Simulation summary

Crystal  Symmetry  Case  Method  Remark  Result  lab value
T2-MgAl2C2  P-3m1, #164  conduction electrons  r²SCAN+SOC  -  S (300 K, doping 1e+18 cm⁻³) -524 uV/K; S (300 K, doping 1e+19 cm⁻³) -328 uV/K; S (300 K, doping 1e+20 cm⁻³) -149 uV/K; S (300 K, doping 1e+21 cm⁻³) -42 uV/K  -
Ti3Mn2Ag  P4/mmm  -  DFT (r2SCAN)  -  electron-phonon interaction constant λel-ph 0.32; relative contribution of the three lowest phonon branches to λ 23 %; superconducting Tc 0.00 K; Tc (anisotropic) 0.00 K; renormalized Sommerfeld coefficient γ0(1 + λep) 9.4 mJ/(K² mol of formula units); spin-summed Fermi-level DOS 0.50 per eV per atom  -
Tl3TaS4  I-43m  -  r²SCAN+rVV10 and r²SCAN  signs depend on the cell's orientation  e14 component of the piezoelectric stress tensor -0.49 C/m²  -
tetragonal Ba2InO3Br  P4/nmm, #129  -  DFT (r2SCAN)  without LO-TO splitting  maximum zone-center phonon frequency (no LO-TO splitting) 577 cm-1  -
TlSb4F13  I-4  -  hybrid DFT (HSE06)  -  ion-clamped dielectric constant 2.68; index of refraction 1.64; Δn 0.026; sub-bandgap reflectance 0.058; clamped-ion polarisability 25.7 Å³ per formula unit  -
Eu(SeO3)Cl  Pnma  at 300 K  DFT (r2SCAN)  -  phonon thermal conductivity 1.2 W m-1 K-1; phonon thermal conductivity of the isotopically pure crystal 1.2 W m-1 K-1; κph with boundary scattering for 100 nm grains 1.0 W m-1 K-1; lattice thermal diffusivity 0.67 mm²/s; constant-volume volumetric heat capacity ρc_v 1.76 MJ/(m³ K); mode-heat-capacity-weighted average anharmonic linewidth as a percentage of frequency 6.0  -
orthorhombic Ag3TaTe2Se2  Cmm2, #35  -  r²SCAN+rVV10  -  calculated SOC-corrected minimum direct gap 1.90 eV  -
orthorhombic FeBO3  Pnma, #62  at 600 K  r²SCAN+U  -  median mean free path (MFP) of heat-conducting phonons 15 nm; v_median of heat-carrying phonons 4.1 km/s; median heat-carrier lifetime 2.6 ps  -
orthorhombic BiCdS2Cl  Pnma, #62  -  DFT (r2SCAN)  -  highest polar longitudinal optical phonon frequency 315 cm-1  -
orthorhombic Sb2Se3  -  -  r²SCAN+rVV10 and r²SCAN  -  main Raman peak position 195 cm-1; area % of the strongest Raman peak 38; scattering efficiency of the strongest Raman line 79000 ×10⁻⁹ per cm per sr; differential Raman cross section per unit volume summed over all lines 210000 ×10⁻⁹ per cm per sr; orientationally averaged clamped-ion permittivity 14.95  electronic permittivity 15.1 (Sb2S3 type, single crystal, along c, 90 K, infrared reflectivity)
rhombohedral Y6SeO12  R-3, #148  conduction electrons  HSE06+SOC  -  S (300 K, doping 1e+18 cm⁻³) -488 uV/K; S (300 K, doping 1e+19 cm⁻³) -293 uV/K; S (300 K, doping 1e+20 cm⁻³) -122 uV/K; S (300 K, doping 1e+21 cm⁻³) -35 uV/K  -
tetragonal Li3BN2  P42/mnm, #136  -  DFT (r2SCAN)  -  ion-clamped dielectric constant 3.64; ionic dielectric constant 12.7; index of refraction 1.91; Δn 0.060; sub-bandgap reflectance 0.098; clamped-ion polarisability 6.22 Å³ per formula unit  -
tetragonal SrCaZn2F8  I-4, #82  -  DFT (r2SCAN)  -  refractive index n⊥ for polarisation normal to c 1.501; n (E ∥ c) 1.494  -
orthorhombic BaSrMgAs2  Cmc21, #36  conduction electrons  r²SCAN+SOC  -  S (600 K, doping 1e+18 cm⁻³) -491 uV/K; S (600 K, doping 1e+19 cm⁻³) -296 uV/K; S (600 K, doping 1e+20 cm⁻³) -126 uV/K; S (600 K, doping 1e+21 cm⁻³) -63 uV/K  -
β-Zn2P2O7  C2/m, #12  conduction electrons  r²SCAN+SOC  -  (PF/τ)_max (300 K) 2.7 ×10¹⁰ W/(m K² s); (PF/τ)_max (600 K) 7.6 ×10¹⁰ W/(m K² s); (PF/τ)_max (900 K) 14 ×10¹⁰ W/(m K² s)  -
Sc2S3  Fddd  -  r²SCAN+SOC  -  a-axis Seebeck coefficient αa (undoped, T = 900 K) -267 uV/K; undoped b-axis Seebeck coefficient at 900 K -220 uV/K; Seebeck coefficient Sc of the undoped material at 900 K -194 uV/K  -
rhombohedral LiIrF6  R-3, #148  -  DFT (r2SCAN)  -  vibrational free energy F_vib at T = 50 K 55 meV atom⁻¹; vibrational free energy F_vib at T = 100 K 53 meV atom⁻¹; vibrational free energy F_vib at T = 200 K 40 meV atom⁻¹; vibrational free energy F_vib at T = 298 K 18 meV atom⁻¹; vibrational free energy F_vib at T = 600 K -85 meV atom⁻¹; vibrational free energy F_vib at T = 1000 K -279 meV atom⁻¹  -
orthorhombic AgBF4  Cmcm, #63  -  DFT (r2SCAN)  has imaginary modes  wavenumber of the most imaginary phonon mode -27 cm-1; ω_max 1153 cm-1; highest longitudinal-optic mode frequency at the Brillouin zone centre 1153 cm-1  -
trigonal SrMg5P4  P-3m1, #164  at 300 K  DFT (r2SCAN)  -  phonon thermal conductivity 2.4 W m-1 K-1; phonon thermal conductivity of the isotopically pure crystal 2.4 W m-1 K-1; κph with boundary scattering for 100 nm grains 1.9 W m-1 K-1; lattice thermal diffusivity 1.4 mm²/s; constant-volume volumetric heat capacity ρc_v 1.75 MJ/(m³ K); mode-heat-capacity-weighted average anharmonic linewidth as a percentage of frequency 3.3  -
tetragonal AgVF6  P42/mcm, #132  conduction electrons  r²SCAN+SOC  The undoped crystal's own electrons and holes change the coefficient by 10 μV/K or more up to 10¹⁹ per cm³ at 900 K, and the second set's often at heavier doping and lower temperature too. Those values, of which some even have their sign reversed, hang on the gap, and on giving electrons and holes the same relaxation time. r2SCAN usually makes a gap too narrow. HSE06 gives these bands a gap of 2.40 eV; The electrons are so heavy that they may hop rather than move in bands, which the calculation assumes  (PF/τ)_max (300 K) 4.7 ×10¹⁰ W/(m K² s); (PF/τ)_max (600 K) 3.6 ×10¹⁰ W/(m K² s); (PF/τ)_max (900 K) 2.8 ×10¹⁰ W/(m K² s)  -
rhombohedral Ba3CaPdO6  R-3c, #167  -  DFT (r2SCAN)  -  rms atomic displacement of barium per Cartesian direction at 0 K 0.035 Å; rms atomic displacement of calcium per Cartesian direction at 0 K 0.044 Å; rms atomic displacement of palladium per Cartesian direction at 0 K 0.030 Å; rms atomic displacement of oxygen per Cartesian direction at 0 K 0.058 Å  -
rhombohedral InTe  R-3m, #166  at 300 K  r²SCAN+rVV10  -  v_median of heat carriers along the axis of smallest κ 0.77 km/s; κ-weighted median phonon lifetime for transport along the least conductive direction 64 ps  -
Rh2O3(II)-type Fe2O3  -  at 300 K  r²SCAN+U  -  wavenumber below which vibrational modes carry 50% of the heat current 87 cm-1; wavenumber below which vibrational modes carry 90% of the heat current 227 cm-1  -
Ti3SiC2  P63/mmc  -  DFT (r2SCAN)  -  mean αL (100 K) 2.7 ppm/K; mean αL (200 K) 5.6 ppm/K; mean αL (300 K) 7.1 ppm/K; mean αL (400 K) 7.9 ppm/K; mean αL (500 K) 8.3 ppm/K; mean αL (700 K) 8.7 ppm/K  linear thermal expansion coefficient 9.2 10⁻⁶/K